Calculated properties

Q: What does DFT-PBEsol give for O$_8$SiY$_4$ in #12 (under 1.5 GPa pressure)?
A: The cell volume per atom is 13.3 A^3/atom.

Task: estimate the DFT-PBEsol result for FePd in #221 (remark: not the ground state).
Answer: cell volume per atom 13.5 A^3/atom

Q: What does DFT-r2SCAN give for K$_2$O$_6$SnW in #225?
A: The cell volume per atom is 12.7 A^3/atom.

Q: What does MACE-MPA-0 (machine-learned potential) give for NbSi$_6$V$_2$ in #21 (under 2 GPa pressure)?
A: The cell volume per atom is 13.2 A^3/atom.